Simulation summary

With hybrid DFT (HSE06), we obtain for a (11-20)-oriented S2 Sc3 surface (R-3m, #166) (7.1-Å-thick slab) a computed E_g of 0.00 eV.